Computed values

Within PBE, CoSiW (space group Amm2) (under uniaxial strain of +1.6% in the [010] direction) is found to have a calculated band gap of 0.00 eV.
A freestanding sheet of BrINi (using the NiClI cell parameters) was studied in PBEsol, where its lowest ω$_{opt}$(Γ) (< 0 if imaginary) equals 88.96 cm-1.
AlB$_7$N$_8$ (space group P$\bar{6}$m2) (P = 6 GPa) was studied in optB88-vdW, where its harmonic mean of the directional hole effective masses equals 1.374 m_e.
Within PBEsol, CrMnO$_4$ (space group Cmmm) (under uniaxial strain of -0.75% in the [100] direction) is found to have a total magnetic moment per atom of 0.15 μ_B/atom. As measured, unstrained Mn0.5Cr0.5O2 (alloy, orthorhombically distorted rutile, CaCl2 type, Pnnm) has a saturation moment per atom of 0.107 μB.